When vacancy-compensated antipolar Pbca-ZrO₂ (6.25 cation% La, 3.12 cation% Ti, 1.56% of O sites vacant) (fully relaxed Zr₂₉La₂TiO₆₃ supercell, one special quasi-random structure) is calculated with r2SCAN+rVV10, the effective coordination number of La is 6.6, the mean interatomic distance from La to its bonded neighbors is 2.393 Å, the effective coordination number of Zr is 6.7, the mean interatomic distance from Zr to its bonded neighbors is 2.146 Å, the effective coordination number of Ti is 6.3 and the mean interatomic distance from Ti to its bonded neighbors is 2.037 Å.

We ran LC-ωPBE-D3(BJ)/SMD//B3LYP-D4 with no outer waters on the reaction [LaF₂(H₂O)₆]⁺ + F⁻ ⇌ [LaF₃(H₂O)₅] + H₂O in aqueous solution (remark: the same calculation in ωB97M-V/SMD missed its lab check; the method's mean absolute error on like measurements is 8.8 log units) and found that its log10 of the complex formation constant at 25 °C is 8.6.

When CaTiO₃ in its perovskite form (film with -3% biaxial strain in the (001) plane, Pm symmetry, pseudocubic frame with a ≤ b) is calculated with PBEsol on r2SCAN+rVV10 geometries (remark: not checked against measurements), the mean Z*aa(O) is -3.10 e, the bb component of the Born effective charge tensor averaged over O sites is -3.09 e and the mean cc component of the Born effective charge tensor of O is -2.75 e.

When the reaction C11H19O2* + H2 → Hthd + H* at a full inhibitor layer of 2,2,6,6-tetramethyl-3,5-heptanedione (enol) (bound by Hthd + NH2* → C11H19O2* + NH3; 1.7 per nm²) on NH₂/NH-terminated amorphous Si₃N₄ (4.3 NH₂/nm², 4.3 NH/nm²) (lateral cell area 1.16 nm², under 10 Pa of gas) is calculated with transition-state theory on rev-vdW-DF2//r2SCAN+rVV10 (remark: r2SCAN+rVV10 missed its lab check on layers' densities and losses; crowded by its periodic images; its edge-sharing tetrahedra may be unusually reactive; one patch of a glass that a learned potential made; the slab has a lower form), the log10 of the site-normalized net reaction rate in s⁻¹ at 150 °C, with competing channels neglected is -21.1, the log10 of the site-normalized net reaction rate in s⁻¹ at 250 °C, with competing channels neglected is -16.7, the log10 of the site-normalized net reaction rate in s⁻¹ at 350 °C, with competing channels neglected is -13.7 and the log10 of the site-normalized net reaction rate in s⁻¹ at 450 °C, with competing channels neglected is -11.5.

When a Sn_{Si}-Siᵢ pair in diamond cubic silicon (overall spin moment 1 μB when the defect charge is +1, 0 μB when it is 0, metastable arrangement when it is +1) is calculated with DD-r2SCAN (remark: one charge is never the lowest (negative U); it has rearranged away from the named sites; the pair isn't bound at some charges), the total mass-weighted distortion ΔQ (+1/0) is 8.88 amu^½ Å and the max. atomic displacement, +1/0 is 1.28 Å.

When interstitial N in Rh2Si [Pnma] is calculated with LAK + defect scattering theory (remark: not checked against measurements), the isotropic average of the dilute-limit defect resistivity per at.% is 44.5 μΩ cm per at.%.

When Al dopant on the Hf site at the 180° (010) domain wall in orthorhombic Pca2_1 HfO₂ (tetragonal mode in phase across the wall, in-register polar layers, -1 charge state, defect position (0, 0, 0) in nonpolar parent cell units, one defect every 53 Å² of wall) is calculated with r2SCAN on r2SCAN+rVV10 geometries (remark: not checked against measurements; uncorrected for its images' field, which can attract the wall), the absolute energy difference between the two domains is 0.000 eV.

When the Σ3 (112)[1-10] symmetric tilt grain boundary in fcc Au is calculated with LAK + Landauer transport (remark: the same calculation in r2SCAN missed its lab check), the AR is 0.186 fΩ m², the R̄ is 13.9 % and the G/A (Landauer) is 0.7462 ×10¹⁵ S/m².

We ran a collision-limit estimate on CCSD(T)//PBE0-D3(BJ) on the gas-phase reaction NHBr2 → NBr2 + H (remark: not checked against measurements) and found that its log10(k∞,max/s⁻¹) at 200 °C is -21.8, its log10(k∞,max/s⁻¹) at 300 °C is -15.1 and its log10(k∞,max/s⁻¹) at 400 °C is -10.4.

We ran DFT-r2SCAN on the Zn_{Si} defect in alpha-quartz silica [P3₂21] (overall spin moment 0 μB when the defect charge is 0, 1 μB when it is -1) (remark: the spin is unsure; a lower electronic state was found; such energies were too low in their lab check) and found that its vertical photoluminescence energy for electron capture at charge 0 is 0.58 eV, its vertical excitation energy from the defect level to the CBM, initial charge state -1 is 6.26 eV, its classical (Franck-Condon) emission energy for radiative hole capture at charge -1 is 0.35 eV and its optical ionization energy (vertical) for hole detrapping from charge 0 is 6.03 eV.

We ran r2SCAN+rVV10//rev-vdW-DF2 on CH₃CH₂CH₃* → CH₃CHCH₃* + H* on the Si-terminated C54-TiSi₂(111) surface (remark: the same calculation in rev-vdW-DF2 missed its lab check) and found that its forward barrier Ea,fwd, referenced to the adsorbed reactant is 1.50 eV and its transition-state energy referenced to the vapor-phase reactant is 1.20 eV.

When the SiH₂I₂* → SiH₂I* + I* step on the Si-terminated PtSi(011) slab (axes b < a < c) is calculated with harmonic transition-state theory on optB88-vdW//rev-vdW-DF2 (remark: the same calculation in rev-vdW-DF2 missed its lab check on barriers), the log10 of the forward rate coefficient in s⁻¹ at 200 °C is 11.3, the log10 of the forward rate coefficient in s⁻¹ at 300 °C is 11.5, the log10 of the forward rate coefficient in s⁻¹ at 400 °C is 11.7, the log10 of the reverse reaction rate per site in s⁻¹ at unit coverages and 300 °C is -0.9 and the log10 of the probability of reaction per surface impingement from the gas at 300 °C is -0.2.